Simulation summary

Ac2MnO4 (space group I4/mmm) by r²SCAN+rVV10 → formation energy -3.12 eV/atom
tetragonal Cl1 Ga4 La3 (space group I4/mcm) by r²SCAN → density 6.33 g/cm³, energy above competing phases -32 meV/atom, cohesive energy 4.21 eV/atom, states at Fermi level 0.30 per eV per atom
Ta2CCl2 (space group R-3m), no spin by r²SCAN+rVV10 → formation energy -1.06 eV/atom
aragonite (CaCO3) by r²SCAN+rVV10 → formation energy -2.48 eV/atom [measured: formation enthalpy -1207.1 kJ/mol (aragonite, 298 K)]
hexagonal Cs3 O18 Sb5 Zn4 (space group P-62c) by r²SCAN+rVV10 → density 4.97 g/cm³, energy above competing phases 47 meV/atom, cohesive energy 4.17 eV/atom
hexagonal Ba1 Br1 I1 (space group P-62m) by r²SCAN+rVV10 → magnetic moment 0.00 μB/atom
trigonal Ga1 S3 Zr1 (space group P3m1) by r²SCAN+rVV10 → magnetic moment 0.00 μB/atom
orthorhombic Co1 H4 Sc1 (space group Cmcm), treated as non-magnetic by r²SCAN → formation energy -0.39 eV/atom
LiOsSi (space group P4/nmm) by r²SCAN → magnetic moment 0.00 μB/atom
monoclinic F6 Sc1 Tl3 (space group Cc) by r²SCAN → calculated band gap 4.13 eV
monoclinic As6 Hf5 Ni4 Rh2 (space group Cm) by r²SCAN → density 9.82 g/cm³, energy above competing phases 54 meV/atom, cohesive energy 5.45 eV/atom
monoclinic Hg1 Se2 (space group C2/m) by optB86b-vdW → magnetic moment 0.00 μB/atom
orthorhombic Cu1 Na6 O6 Pt2 (space group Immm) by r²SCAN → calculated least direct gap 1.30 eV
trigonal H1 Sc2 (space group P-3m1) by PBE → volume 17.2 Å³/atom
orthorhombic Cs3(OH)3·2H2O (space group Amm2) by r²SCAN+rVV10 → magnetic moment 0.00 μB/atom
Cs2NbPb2Sn3 (space group Cmcm) by r²SCAN → calculated band gap 0.00 eV
monoclinic Cr2 O8 Sn1 (space group C2/m) by r²SCAN+U → magnetic moment 0.00 μB/atom
hexagonal Co3 Li1 Rh4 (space group P-6m2) by r²SCAN → density 9.76 g/cm³, energy above competing phases 94 meV/atom, cohesive energy 4.67 eV/atom, states at Fermi level 0.83 per eV per atom
NiV2S4 (space group Fd-3m) by r²SCAN → magnetic moment 0.29 μB/atom
CsLuCdS3 (space group R3m) by r²SCAN → magnetic moment 0.00 μB/atom
rhombohedral Er2 Ga1 Rh3 (space group R-3m) by r²SCAN → formation energy -0.96 eV/atom
tetragonal Fe1 Mn1 O5 Sr2 (space group I4mm) by r²SCAN → volume 13.0 Å³/atom
triclinic B2 Cl9 Na3 (space group P-1) by r²SCAN+rVV10 → calculated least direct gap 3.90 eV
Rb4MnF6 (space group I4/mmm) by r²SCAN+U → volume 19.8 Å³/atom
tetragonal Fe2 Li1 P2 (space group P4mm) by r²SCAN → volume 17.0 Å³/atom
tetragonal Cs2 Na2 Te4 Ti1 (space group P4_2/mcm) by HSE06 → calculated band gap 2.15 eV
cubic Ba3 N1 P1 (space group Pm-3m) by r²SCAN+rVV10 → density 4.95 g/cm³, cohesive energy 3.89 eV/atom
NdYOs3Si3 (space group P4/nmm), no spin by r²SCAN → volume 18.1 Å³/atom
monoclinic Cd1 Sc1 Zr8 (space group P2_1/m) by r²SCAN → magnetic moment 0.11 μB/atom
orthorhombic Co3 P2 Tc1 (space group Pmn2_1) by r²SCAN+rVV10 → formation energy -0.49 eV/atom
tetragonal Co1 F6 Li1 Ni1 (space group P4_2nm) by r²SCAN → largest altermagnetic splitting 0.22 eV, mean altermagnetic splitting 0.031 eV, lead of the best altermagnetic order over the best other 6.0 meV per magnetic atom
hexagonal As2 Lu3 Rh3 (space group P-62m) by r²SCAN → magnetic moment 0.00 μB/atom